First-principles data

Hf2CN4 in #164
functional: DFT (PBEsol)
ε(0): 17.4

Pd2AgAs in #225
functional: DFT (r2SCAN)
formation energy from the elements: -0.15 eV/atom

Sc3CuO6 in #2, biaxially strained by +3% in the (010) plane, cell otherwise fixed
functional: DFT (PBEsol)
E_strained − E_unstrained: 22.63 meV per atom
average in-plane stress (σxx + σyy)/2 (tensile > 0): 10.58 GPa

Hf2ZrGeO8 in #82
functional: MACE-MPA-0 (machine-learned potential)
lowest zone-center optical phonon frequency (negative if imaginary): 97.39 1/cm

Ca2RhNiZn in Imm2
functional: PET-OMat-S (machine-learned potential)
lowest zone-center optical phonon frequency (negative if imaginary): 98.84 1/cm

InGa2P2Sb in #8
functional: DFT (PBEsol)
longitudinal sound velocity vl (polycrystalline): 4.823 km/s
S-wave velocity of the polycrystalline material: 2.740 km/s
Debye characteristic temperature from elastic data: 312.9 K

SnGeSSe3 in P3m1
functional: PET-OMat-S+D3(BJ) (machine-learned potential)
formation energy from the elements: -0.29 eV/atom

Mg2WO5 in #63
functional: DFT (r2SCAN)
remark: doubtful: two programs disagree under PBEsol
lowest zone-center optical phonon frequency (negative if imaginary): 15.39 1/cm

vanadium monohydride in #66
functional: PET-OMAD-S (machine-learned potential)
remark: without LO-TO splitting
ω_max(Γ): 1641 1/cm

Be2Zn3Se4Te in #160, ε_biax = -2% in the (11-20) plane
functional: DFT (PBEsol)
E_strained − E_unstrained: 7.150 meV per atom
average in-plane stress (σxx + σyy)/2 (tensile > 0): -2.734 GPa

IrInO4 in #14
functional: DFT (LDA)
remark: doubtful: it includes the strain energy of another functional's geometry
formation energy from the elements: -1.42 eV/atom

RuGa2Al6 in #189
functional: r2SCAN+SOC
atomic volume: 15.8 Å3/atom

SnGe3O6 in R3, at 1 GPa
functional: HSE06+BSE
ground-state direct-exciton binding energy: 0.473 eV
excitation energy of the lowest-lying bright excitonic state: 3.810 eV
refractive index at 589 nm including excitonic effects: 2.295

LiVS3 in #1
functional: PBEsol+DMFT
maximum dynamically screened moment of a d shell in the paramagnetic state: 0.030 μB
largest instantaneous d-shell magnetic moment: 1.706 μB

Sc3In3AlN7 in #160
functional: DFT (r2SCAN)
reciprocal of the direction-averaged inverse hole effective mass: 0.549 mₑ

BeAg2Br4 in #121
functional: SCAN+rVV10
electron band mass: 0.30 mₑ

MgTaAu2 in I4/mmm
functional: vdW-DF-cx
formation energy from the elements: -0.15 eV/atom

Sc2TiNbO7 in #8
functional: PBEsol+DMFT
theoretical bandgap energy: 0.00 eV

CaScCu2Ge2 in #164
functional: SevenNet-0 (machine-learned potential)
formation energy from the elements: -0.61 eV/atom

Ga4N3As in #156, ε_biax = -1.5% in the (10-10) plane
functional: r2SCAN+D3(BJ)-ATM
atomic volume: 13.4 Å3/atom

ordered Cs0.5K0.5InPb in #99, strained +1.12% in shear between [100] and [001]
functional: DFT (LDA)
theoretical bandgap energy: 0.00 eV

CdInSbS in #160
functional: PET-OMAD-S (machine-learned potential)
elastic stiffness coefficient c44: 16.20 GPa
isotropic Poisson ratio (VRH): 0.322
longitudinal sound velocity vl (polycrystalline): 3.664 km/s
S-wave velocity of the polycrystalline material: 1.876 km/s
Debye characteristic temperature from elastic data: 202.0 K

tantalum diarsenide in #181
functional: optB88-vdW
lowest zone-center optical phonon frequency (negative if imaginary): 40.98 1/cm

niobium(IV) carbide in #63
functional: PBEsol+DMFT
theoretical bandgap energy: 0.00 eV
observed: NbC (phase not stated): band gap = 0 eV (a metal, no gap)